Simulation summary

GaIMnSe2 (space group P2/m); LDA (VWN) (remark: not the ground state); computed band gap: 0.00 eV
ordered Si0.5Sn0.5 (space group P-3m1); PET-OMAD-S (machine-learned potential); bulk modulus: 52 GPa
half-Heusler CuMgSb, under biaxial strain of +0.75% in the (001) plane; DFT (PBEsol) (remark: without LO-TO splitting); top optical phonon: 220 cm⁻¹
Mg6Se7Zn (space group R-3m); MACE-MPA-0 (machine-learned potential); lowest optical phonon at the zone centre (negative if imaginary): 37.02 cm⁻¹
IrSi2 (space group Fm-3m); PET-OMAD-S (machine-learned potential) (remark: without LO-TO splitting); top optical phonon: 307 cm⁻¹
TiAlAs (space group Fdd2), +3.6% biaxial strain in the (001) plane, other dimensions held; MS2; density of states within about 0.2 eV of the Fermi level: 0.361 states/eV per atom
titanium orthosilicate (space group F-43m); rSCAN; computed band gap: 4.54 eV
BiGeIn3Te7 (space group P3m1); DFT (LDA); volume: 29.3 Å³ per atom
O9SnSr3Zr2 (space group Cmmm), at 12 gigapascals; DFT (PBEsol); mean electron mass: 0.81 electron masses
CrN2Nb (space group Fd-3m); WC; density of states within about 0.4 eV of the Fermi level: 0.509 states/eV per atom; spin polarisation near the Fermi level: 13.26 %; largest spin moment on one atom: 2.092 μB
Zn4GeSiO8 (space group I-4); HSE03; computed band gap: 3.81 eV
gamma-triphosphorus pentanitride, under biaxial strain of +1.2% in the (001) plane; DFT (PBEsol); computed band gap: 2.54 eV [expt.: P3N5 (amorphous): optical gap 5.1 eV (film, approximate value)]